Computed values

monoclinic Sr2Ca2Zn2Bi3As in Cm
functional: PBEsol+D3(BJ)
remark: doubtful: it includes the strain energy of another functional's geometry
E_mix (ref. SrCaZnAs2 and SrCaZnBi2, both Cmc21): 6.331 meV per atom